Formula; System; Theory; Remark; Result
Li-Hf co-doped h-BN-like GaN (8.33% Li, 16.7% Hf of cation sites), constrained to be planar; fully relaxed Ga36Hf8Li4N48 supercell, one special quasi-random structure; r²SCAN+rVV10; -; "mean Bader charge of Ga 1.69 e; mean Bader charge of Hf 2.37 e; mean Bader charge of Li 0.88 e; mean Bader charge of N -1.73 e"
Be-Si co-doped h-BN-like GaN (8.33% Be, 8.33% Si of cation sites), constrained to be planar; fully relaxed Ga40Be4Si4N48 supercell, one special quasi-random structure; r²SCAN+rVV10; -; "mean Bader charge of Ga 1.70 e; mean Bader charge of Be 1.74 e; mean Bader charge of Si 3.13 e; mean Bader charge of N -1.82 e"
zinc blende GaN with Sr on 4.17% of the cation sites and Ge on 4.17% of the cation sites; stress-free, one quasi-random Ga44Sr2Ge2N48 cell; r²SCAN+rVV10; -; "mean Bader charge of Ga 1.65 e; mean Bader charge of Ge 2.04 e; mean Bader charge of Sr 1.41 e; mean Bader charge of N -1.65 e"
Cr-substituted GaN in the zinc blende structure, with a Cr cation site fraction of 25%; fully relaxed Ga36Cr12N48 supercell, one special quasi-random structure; r²SCAN+rVV10; -; "mean Bader charge of Ga 1.64 e; mean Bader charge of Cr 1.54 e; mean Bader charge of N -1.62 e"
ZrO2:Ga (Pca2₁, 6.25% cation-site substitution, 1.56% of O sites vacant for charge balance); in-plane lattice fixed to the polar phase's (111) plane at -1% biaxial strain, most stable orientation of this phase, one Zr30Ga2O63 special quasirandom structure; r²SCAN+rVV10; the best-oriented polar phase is strongly distorted; "mean Bader charge of Ga 2.00 e; mean Bader charge of Zr 2.69 e; mean Bader charge of O -1.34 e"
Zn-W co-doped h-BN-like GaN (6.25% Zn, 2.08% W of cation sites), constrained to be planar; fully relaxed Ga44Zn3WN48 supercell, one special quasi-random structure; r²SCAN+rVV10; -; "mean Bader charge of Ga 1.70 e; mean Bader charge of Zn 1.14 e; mean Bader charge of W 2.53 e; mean Bader charge of N -1.69 e"
Mg-Ti co-doped h-BN-like GaN (8.33% Mg, 8.33% Ti of cation sites), constrained to be planar; in-plane lattice fixed to that of wurtzite (0001) at 0% biaxial strain, one Ga40Mg4Ti4N48 special quasirandom structure; r²SCAN+rVV10; -; "mean Bader charge of Ga 1.70 e; mean Bader charge of Mg 1.70 e; mean Bader charge of Ti 2.06 e; mean Bader charge of N -1.73 e"